Simulation summary

Ta2RuFe3 [P63/mmc] / MACE-MPA-0 (machine-learned potential) / elastic constant C44 53.38 GPa / Poisson's ratio (Hill average) 0.354 / longitudinal speed of sound in a polycrystal 4.806 km/s / transverse speed of sound in a polycrystal 2.286 km/s / elastic Debye temperature 319.3 K